Computed values

IrPTe in Pbca
functional: r2SCAN
shortest Ir–P distance: 2.37 Å
shortest P–Te distance: 2.54 Å

Hf7ZrO16 in P-1, N(O) center, site 2i at 0.39 0.85 0.98
functional: r²SCAN with HSE06 band edges
remark: further charges may be stable
charge-state transition level (3+/2+) referenced to the VBM: 1.17 eV
charge-state transition level (3+/2+) under the CBM: 4.42 eV
charge-state transition level (2+/+) referenced to the VBM: 1.21 eV
charge-state transition level (2+/+) under the CBM: 4.37 eV
charge-state transition level (+/0) referenced to the VBM: 1.25 eV
charge-state transition level (+/0) under the CBM: 4.33 eV

Ca5Se4S(001) surface in Immm, terminated by a half-occupied layer of CaS, with CaSe beneath
functional: r²SCAN+rVV10
E_surf: 0.9 J m⁻²

Sc2Mg2PtAuZn2(100) surface in P-4m2, ScMgAuZn-terminated, with ScMgPtZn beneath and, on the other side, ScMgPtZn-terminated, with ScMgAuZn beneath
functional: r2SCAN
avg. surface energy γs: 1.23 J m⁻²
isotropic part of the mean tensile surface stress: 1.1 N/m

TeSe2(10-17) surface in R-3m, Se-terminated, with Te beneath, from the bulk band edges
functional: HSE06
EA: 5.0 eV

BaYCuS3(100) surface in Cmcm, BaYCuS3-terminated, with BaYCuS3 beneath, from the bulk band edges
functional: HSE06
ionization energy: 4.7 eV

Sc6WO12 in R-3, Mg(Sc) center
functional: r²SCAN with HSE06 band edges
remark: further charges may be stable
charge-state transition level (2+/+) referenced to the VBM: 0.74 eV
charge-state transition level (2+/+) under the CBM: 3.91 eV
charge-state transition level (+/-) referenced to the VBM: 0.96 eV
charge-state transition level (+/-) under the CBM: 3.69 eV

Zn3P2S8 in P-4n2, S(i) center, in the growth that favours it most
functional: r²SCAN with HSE06 band edges
remark: further charges may be stable
charge-state +2 formation energy (EF at the VB maximum): 0.12 eV
charge-state +1 formation energy (EF at the VB maximum): 0.69 eV
charge-state 0 formation energy (EF at the VB maximum): 1.23 eV
charge-state -2 formation energy (EF at the VB maximum): 6.61 eV

bulk Janus 3R-molybdenum sulfide selenide, Re(Mo) center
functional: r²SCAN+rVV10 with HSE06 band edges
charge-state transition level (+/0) referenced to the VBM: 1.18 eV
charge-state transition level (+/0) under the CBM: 0.19 eV

sinoite (disilicon dinitride oxide), P(Si)–P(Si) complex
functional: r2SCAN
remark: some electrons of P_Si–P_Si(-4) may be the host's own; P_Si–P_Si(-4) may not be converged; some electrons of P_Si(-3) may be the host's own
complex binding energy (isolated defects minus complex) for P(Si)[3-] + P(Si)[-] ⇌ (P(Si)-P(Si))[4-]: -0.35 eV

DyCoxRu1−xSi (x = 0.5) in Pnma, statistically disordered mixed crystal
functional: r2SCAN
formation energy from the elements: -0.8 eV/atom

BaSi2P2 in P4_2mc, Ge(P) center
functional: r²SCAN with HSE06 band edges
charge-state transition level (0/-) referenced to the VBM: 0.61 eV
charge-state transition level (0/-) under the CBM: 0.73 eV

MnNi4(110) surface in I4/m, Mn-terminated, with Ni beneath
functional: r2SCAN
work function Φ: 3.7 eV

Fe2MnAl in I4mm, (101) surface, ending in half a plane of Mn over Fe
functional: r2SCAN
avg. surface energy γs: 2.14 J m⁻²
isotropic part of the mean tensile surface stress: 1.8 N/m

Nb2RuPtSn2(101) surface in I-42d, terminated by a half-occupied layer of Pt, with NbSn and Pt beneath
functional: r2SCAN
work function Φ: 4.4 eV

LiAg2PS4 in I-42m, Li(i) center, in the growth that favours it most
functional: r²SCAN with HSE06 band edges
remark: further charges may be stable
defect formation enthalpy with the Fermi energy at midgap: 1.59 eV

MgSe1−xSx (x = 0.111) in F-43m, statistically disordered mixed crystal
functional: HSE06
theoretical band gap including spin-orbit coupling: 3.60 eV
theoretical bandgap bowing coefficient b: 0.60 eV

Cu3V2O9(O2) in C2/m
functional: r2SCAN
V/N: 14 A^3/atom

Sr3Al2Bi4(110) surface in C2/c, Bi-terminated, with Al beneath
functional: r²SCAN+rVV10
perpendicular relaxation of the outermost bismuth atoms away from the slab's central plane: 0.23 Å

4H-germanium(0001) surface, Ge-terminated, with Ge, pattern: 2 of 2 that end so beneath, from the bulk band edges
functional: r2SCAN
EA: 4.5 eV
lab value: Ge (Fd-3m): electron affinity = 4.13 eV (300 K)

Ba2Sb3(010) surface in P2_1/c, Sb-terminated, with Sb (out of BaSb), Ba (out of BaSb) and Sb beneath
functional: r²SCAN+rVV10
energy of filled surface states above the top of the valence band: 0.28 eV
tensile surface stress τ averaged over in-plane directions: 0.8 N/m

GaAlP2 in I-42d
functional: r2SCAN
formation energy from the elements: -0.6 eV/atom

SrGe2P2 in P42mc, S on P's site
functional: HSE06
charge-state transition level (+/0) referenced to the VBM: 1.11 eV
charge-state transition level (+/0) under the CBM: 0.01 eV

CdZn4Se5 in I-4m2, Cd(Zn) center, site 4e at 0 0 0.39, in the growth that favours it most
functional: r²SCAN with HSE06 band edges
charge-state 0 formation energy (EF at the VB maximum): 0.09 eV